First-principles data

amorphous SiO2 with 4.1 OH/nm², reaction O-H* + MoCl5 → O-MoCl4* + HCl at a full inhibitor layer of 2,2,6,6-tetramethyl-3,5-heptanedione (enol) (bound by Hthd + OH* → C11H19O2* + H2O; 1.4 per nm²), supercell area 1.45 nm², p_gas = 10 Pa by transition-state theory on HSE06-D3(BJ)//r2SCAN+rVV10 (remark: not checked against measurements; one patch of a glass that a learned potential made; the reference layer relaxed to a lower form; the slab has a lower form; with estimated vibrations) → log10 of the site-normalized net reaction rate in s⁻¹ at 250 °C, with competing channels neglected -4.8, log10 of the site-normalized net reaction rate in s⁻¹ at 400 °C, with competing channels neglected -4.1, log10 of the site-normalized net reaction rate in s⁻¹ at 550 °C, with competing channels neglected -3.6
bare Ru(0001) surface, reaction RuO4 → RuO3* + O* at a full inhibitor layer of pivalic acid (bound by tBuCOOH → C5H9O2* + ½ H2; 3.8 per nm²), less one molecule per cell,, supercell area 1.57 nm², p_gas = 10 Pa by transition-state theory on r2SCAN+rVV10 (remark: not checked against measurements; an unconfirmed saddle; other bonds change too; with estimated vibrations) → log10 of the site-normalized net reaction rate in s⁻¹ at 150 °C, with competing channels neglected 4.3, log10 of the site-normalized net reaction rate in s⁻¹ at 250 °C, with competing channels neglected 4.3, log10 of the site-normalized net reaction rate in s⁻¹ at 350 °C, with competing channels neglected 4.2
amorphous Al2O3 with 7.2 OH/nm², reaction BuCCH → C6H9* + H* (by C-H scission; BuCCH = 1-hexyne), supercell area 1.11 nm², p_gas = 10 Pa by transition-state theory on r2SCAN+rVV10 (remark: this method missed its lab check on sticking probabilities; a lower path may exist; includes a surface proton's move; one patch of a glass that a learned potential made; the product can fall back, so it assumes a further step that takes 1 s; the slab has a lower form; with estimated vibrations) → log10 of the site-normalized net reaction rate in s⁻¹ at 150 °C, with competing channels neglected -14.1, log10 of the site-normalized net reaction rate in s⁻¹ at 250 °C, with competing channels neglected -14.3, log10 of the site-normalized net reaction rate in s⁻¹ at 350 °C, with competing channels neglected -14.5, log10 of the site-normalized net reaction rate in s⁻¹ at 450 °C, with competing channels neglected -14.6
bare W(110) surface, reaction Ru(EtCp)2 → C14H17Ru* + H* (by C-H scission; Ru(EtCp)2 = bis(ethylcyclopentadienyl)ruthenium) at a full inhibitor layer of trimethoxy(propyl)silane (bound by Si(nPr)(OMe)3 → SiC5H13O2* + CH2O* + ½ H2; 2.0 per nm²), less one molecule per cell,, supercell area 1.48 nm², p_gas = 10 Pa by transition-state theory on rev-vdW-DF2//r2SCAN+rVV10 (remark: not checked against measurements; the reference layer relaxed to a lower form; with estimated vibrations) → log10 of the site-normalized net reaction rate in s⁻¹ at 150 °C, with competing channels neglected 4.2, log10 of the site-normalized net reaction rate in s⁻¹ at 250 °C, with competing channels neglected 4.1, log10 of the site-normalized net reaction rate in s⁻¹ at 350 °C, with competing channels neglected 4.1